1. N1 Zn1 Zr3 (Cmcm, no. 63), V_Zr (q = 0) defect (15-fold site), 30-site supercell, all Δμ = 0 relative to the elemental phases: PET-OMat-S (machine-learned potential) E_form 3.04 eV
2. Ag1 Au1 Ca4 N2 (Pm, no. 6), V_Ca (q = 0) defect (site 1 of 4), 32-site supercell, all Δμ = 0 relative to the elemental phases: PET-OMat-S (machine-learned potential) E_form 3.77 eV